{"formula": "Co_4 cluster on α-cristobalite SiO₂(101) with 4.9 Si-CH₃ groups per nm²", "case": "putative global minimum, unreacted with the surface", "xc": "rev-vdW-DF2", "remark": "the same calculation in r2SCAN+rVV10 missed its lab check; rests on an intact structure that is metastable against reacting with the surface", "binding energy per atom against isolated adatoms (positive if bound) [eV]": 2.05, "energy per atom relative to the bulk metal [eV]": 2.78, "binding energy per atom against free atoms (positive if bound) [eV]": 2.39, "energy to split into adsorbed clusters of 2 and 2 atoms [eV]": 2.77}
{"formula": "a 2-atom Cu cluster on Si(100)-(2×1), with one OH and one H on each dimer, and every OH on the same side of the row", "case": "lowest form found, unreacted with the surface", "xc": "HSE06+D3(BJ)//r2SCAN+rVV10", "remark": "the same calculation in r2SCAN+rVV10 missed its lab check; an atom lies within the surface; includes the cost of raising sunken adatoms to the surface", "binding energy per atom against isolated adatoms (positive if bound) [eV]": 0.30, "energy to detach one atom as an isolated adatom [eV]": 0.60}
{"formula": "a 4-atom Pd cluster on TiN(111), with a full layer of NH in the places of the next N", "case": "lowest form found, unreacted with the surface", "xc": "RPBE", "remark": "the same calculation in r2SCAN+rVV10 missed its lab check; an idealized termination", "binding energy per atom against isolated adatoms (positive if bound) [eV]": 1.03, "energy to detach one atom as an isolated adatom [eV]": 1.70, "binding energy per atom against free atoms (positive if bound) [eV]": 1.56, "energy to split into adsorbed clusters of 2 and 2 atoms [eV]": 2.70}